W2MoReS8 (Imm2), neutral Mo-on-W antisite, 24-atom cell
functional: MS1
density of states within about 0.4 eV of the Fermi level: 0.238 states/eV per atom

monoclinic Nb9AlB17 (C2/m), pair in the close arrangement
functional: r2SCAN+D3(BJ)
density of states within about 0.4 eV of the Fermi level: 0.332 states/eV per atom

tetragonal Hf4NiSi (P4/mcc), Al_Ni, 1-in-4 replacement
functional: PBEsol
density of states within about 0.4 eV of the Fermi level: 0.935 states/eV per atom

monoclinic CaMg8Al4 (C2/m), Ca_Mg^{×} (14-fold site), periodic cell with 26 atoms
functional: HSE06
density of states within about 0.4 eV of the Fermi level: 0.353 states/eV per atom

tetragonal La2CuZn4Ga3 (P-4m2)
functional: SCAN+rVV10
density of states within about 0.4 eV of the Fermi level: 0.436 states/eV per atom

Pt2B (P63/mmc), Co substituting for Pt, 1 in 16
functional: PBEsol
density of states within about 0.4 eV of the Fermi level: 0.538 states/eV per atom
spin polarisation near the Fermi level: -9.54 %
largest spin moment on one atom: 1.068 μB

HfTi2Ge2 (P4/mbm), neutral C interstitial, 30-atom cell
functional: optB88-vdW
density of states within about 0.4 eV of the Fermi level: 0.663 states/eV per atom

Ba2Pt3PdZn4 (P-4m2), neutral Zn vacancy (site 1 of 3), 30-atom cell
functional: rMS-RPBEl
density of states within about 0.4 eV of the Fermi level: 0.297 states/eV per atom

L12 CrNi3
functional: AM05
density of states within about 0.4 eV of the Fermi level: 1.292 states/eV per atom
spin polarisation near the Fermi level: 65.49 %
largest spin moment on one atom: 2.142 μB

cubic NiBi2 (Pa-3)
functional: LDA
density of states within about 0.4 eV of the Fermi level: 0.589 states/eV per atom

orthorhombic AuCu (Pmma), Va_Cu^{×}, periodic cell with 32 atoms
functional: r2SCAN+rVV10
density of states within about 0.4 eV of the Fermi level: 0.270 states/eV per atom

trigonal LaAl2C2 (P-3m1), C_i^{×}, periodic cell with 30 atoms
functional: r2SCAN
density of states within about 0.4 eV of the Fermi level: 0.192 states/eV per atom

rhombohedral Pt2NiAl3 (R3m), Ga_Al (site 2 of 3), 4.76% Ga doping
functional: HSE06
density of states within about 0.4 eV of the Fermi level: 0.356 states/eV per atom

monoclinic Zr2TiPdTe8 (Pm)
functional: TM
density of states within about 0.4 eV of the Fermi level: 0.475 states/eV per atom

tetragonal Ca2Zn3Ga4Al (P-4m2), Ni_Al, 1-in-4 replacement
functional: HSE06
density of states within about 0.4 eV of the Fermi level: 0.269 states/eV per atom

ZrNi4Ga (F-43m), Cd substituting for Ga, 1 in 4
functional: HSE06
density of states within about 0.4 eV of the Fermi level: 0.556 states/eV per atom

C15 TiCo2 (Fd-3m), Fe_Co, 1-in-16 replacement
functional: r2SCAN
density of states within about 0.4 eV of the Fermi level: 1.062 states/eV per atom
spin polarisation near the Fermi level: -32.65 %
largest spin moment on one atom: 2.263 μB

tetragonal Fe3Co (P4/nmm)
functional: r2SCAN+rVV10
density of states within about 0.4 eV of the Fermi level: 0.409 states/eV per atom
spin polarisation near the Fermi level: -35.88 %
largest spin moment on one atom: 2.929 μB

monoclinic CrPd3Au2 (C2/m), W_Cr, 1-in-6 replacement
functional: BEEF-vdW
remark: not the ground state
density of states within about 0.4 eV of the Fermi level: 0.711 states/eV per atom
spin polarisation near the Fermi level: 39.58 %
net spin moment of the cell: 18.19 μB
largest spin moment on one atom: 3.255 μB

tetragonal Zr2PdAl (P4/mmm), Hf_Zr, 1-in-16 replacement
functional: r2SCAN
density of states within about 0.4 eV of the Fermi level: 0.721 states/eV per atom

TaW2Mo4 (I4mm), neutral Ta-on-W antisite (8-fold site), 35-atom cell
functional: PBEsol
density of states within about 0.4 eV of the Fermi level: 0.467 states/eV per atom

hexagonal Zr10In3Bi3 (P-62m), N_i^{×}, periodic cell with 32 atoms
functional: PBEsol
density of states within about 0.4 eV of the Fermi level: 0.692 states/eV per atom

cubic Y4PdGa12 (Im-3m)
functional: PBEsol
density of states within about 0.4 eV of the Fermi level: 0.262 states/eV per atom

SrCa2ZnN (Pmmm), Na substituting for Sr, 1 in 6
functional: HSE06
density of states within about 0.4 eV of the Fermi level: 0.525 states/eV per atom